a free-standing (-111) film of 5 cation layers cut from monoclinic (P21/c) Hf0.5Zr0.5O2, Hf and Zr in alternate planes, with 4 × (O added as a peroxide) on each face per 44 Å² cell
functional: r2SCAN+rVV10
remark: not checked against measurements
surface stress along the cell's 6.73 Å edge (positive if tensile): -1.52 N/m
surface stress perpendicular to the cell's 6.73 Å edge (positive if tensile): -2.26 N/m
magnitude of the shear surface stress along the cell's 6.73 Å edge: 0.21 N/m